Computed values

crystal & space group & system & functional & remark & result & observed \\
\hline
hexagonal Al3TiC3 & P63/mmc & - & r²SCAN & - & density of states N(E) averaged over approximately E_F ± 0.4 eV 0.211 states/eV per atom & - \\
trigonal SnTaSe4 & P-3m1 & - & LDA & - & density of states N(E) averaged over approximately E_F ± 0.4 eV 0.325 states/eV per atom & - \\
kesterite CZTS & - & Sb(Sn) center, substituted fraction x = 1/4 & GGA-PBE & doubtful: it includes the strain energy of another functional's geometry & substitution energy E_sub 1.2 eV & - \\
orthorhombic ZnMgSi2O6 & I222 & - & GGA-PBEsol & - & formation energy -2.6 eV per atom & - \\
rhombohedral Cd2SeTe & R3m & neutral Te(Cd) center (next to 3 Se and 1 Te), 28-atom simulation cell & GGA-PBEsol & - & average outward breathing displacement of the defect's nearest neighbours 0.136 angstrom; largest host-atom relaxation distance 0.229 angstrom & - \\
monoclinic MnMg2B6 & C2/m & - & GGA-PBEsol & - & shortest interatomic distance 1.716 angstrom & - \\
Ru & - & (10-10) film, about 9 Å thick, with Mo for the outermost Ru & LDA & - & density of states N(E) averaged over approximately E_F ± 0.2 eV 1.058 states/eV per atom & - \\
stishovite (silica) & P42/mnm & (101) face, film thickness 6.8 Å & PBE+D4 & - & electron affinity χ 2.7 eV & SiO2 (amorphous): electron affinity 0.9 eV (300 K, approximate) \\
monoclinic BiSbBr6 & C2 & - & revPBE+D3(BJ) & doubtful: it includes the strain energy of another functional's geometry & formation energy -0.9 eV per atom & - \\
tetragonal SnGeO4(100) & P-421m & film thickness 9.3 Å & GGA-PBE & - & mean NN distance 1.918 angstrom; extent of the slab's atomic coordinates along the surface normal 9.124 angstrom; shortest interatomic distance 1.833 angstrom & - \\
NiCuAl & Imm2 & (010) surface, 6.6 Å film & r²SCAN & - & workfunction 4.4 eV & - \\
rhombohedral AlGaSc2O6 & R3 & neutral Sc(Ga) center, 40-atom simulation cell & HSE & - & calculated width of the largest electronic gap close to E_F 6.223 eV; calculated occupied-unoccupied gap 6.223 eV & - \\